[PBE] ordered Hf₀.₅Zr₀.₅N(112̄0) surface in P6̄m2, #187, film thickness 7.9 Å: work function Φ = 3.83 eV
[SevenNet-l3i5 (machine-learned potential)] neighborite (sodium magnesium fluoride), neutral interstitial oxygen (Oᵢ), 40-atom cell, μ_i = μ_i(pure element): formation energy = 3.47 eV
[optB88-vdW] TiMoN(110) surface in I4₁md, #109, film thickness 7.4 Å: γ_surf = 2.90 J m⁻²
[PBEsol] ordered Mg₀.₂₅Cd₀.₅Zn₀.₂₅Te in I4̄, #82: average volume per atom = 32.3 A^3/atom